Computed values

Task: estimate the GGA-PBEsol result for Zr3ON in R32.
Answer: phonon-limited resistivity at 300 K 74 μΩ cm

Q: What does WC give for YScCO in P63mc?
A: The volume is 15 Å³/atom.

Q: What does r2SCAN+SOC give for WMoN in P4/nmm, No. 129?
A: The volume is 12 Å³/atom.

Task: estimate the GGA-PBEsol result for Ti3RhAl3Sn2 in P-62m (remark: without LO-TO splitting).
Answer: top optical phonon 367 cm-1